Calculated properties

We ran GGA-PBEsol on tetragonal Ti₄Nb₃ (I4/mmm) and found that its bulk modulus is 136 GPa.

When monoclinic PdPt₅B₄ (C2) is calculated with PET-OMAD-S (machine-learned potential), the bulk modulus is 247 GPa.

When KYTe4 (P4/nbm) is calculated with GGA-PBEsol, the bulk modulus is 29 GPa.

When hexagonal Y₂NiAs₂ (P6₃/mmc) is calculated with GGA-PBEsol, the bulk modulus is 103 GPa.

We ran GGA-PBEsol on Pt3Ag2 (R-3m) and found that its bulk modulus is 214 GPa.

We ran GGA-PBEsol on monoclinic La₂ZnGa₂ (C2/m) and found that its bulk modulus is 59 GPa.

We ran PET-OMAD-S (machine-learned potential) on CaIn2Ir4Ge4 (I-42m) and found that its bulk modulus is 145 GPa.

When tetragonal KTlTe₂ (I4/mcm) is calculated with PET-OMat-S (machine-learned potential), the bulk modulus is 15 GPa.